| Formula | Symmetry | Case | Functional | Remark | Specific surface energy [J/m2] |
|---|---|---|---|---|---|
| ZnPt7(SO4)8 | P-1, No. 2 | (101) surface | r2SCAN | may be polar | 0.56 |